* W5Re2 (C2/m), (110) surface, 12.9 Å film: PBEsol E_surf 3.7 J m-2
* alpha-iron(110) surface, 4.0-Å-thick slab: PBE E_surf 2.4 J m-2 [expt.: Fe (δ, Im-3m): mean surface energy = 2.08 J/m² (solid at melting point)]
* SnSe2 (tin diselenide) (I-42d), (110) surface plane, 13.4-Å-thick slab: PBE E_surf 0.4 J m-2
* NiCuAl (P3m1), (11-20) surface, 4.0 Å film: PBE (remark: doubtful: it includes the strain energy of another functional's geometry) E_surf 1.9 J m-2
* NiZnSn2(10-10) surface (P-3m1), 3.6-Å-thick slab: PBEsol E_surf 0.9 J m-2
* rock salt scandium nitride(001) surface (Fm-3m), 4.5-Å-thick slab: r2SCAN (remark: doubtful: it includes the strain energy of another functional's geometry) E_surf 1.3 J m-2
* W3Mo(0001) surface (R-3m), 5.5-Å-thick slab: PET-OMat-S (machine-learned potential) E_surf 3.3 J m-2
* CdHgSTe (P3m1), (11-20) surface, 8.7 Å film: PBEsol E_surf 0.1 J m-2
* WMo(010) surface (Cmmm), 8.9-Å-thick slab: PBE (remark: doubtful: it includes the strain energy of another functional's geometry) E_surf 3.0 J m-2
* InGaAl2N4(11-20) surface (P3m1), 8.1-Å-thick slab: MACE-MPA-0 (machine-learned potential) E_surf 1.5 J m-2
* V2Cl(001) surface (C222), 11.5-Å-thick slab: PBE E_surf 3.8 J m-2
* Cu3Ti-type Cu3Sn(100) surface, 6.4-Å-thick slab: PBEsol E_surf 1.1 J m-2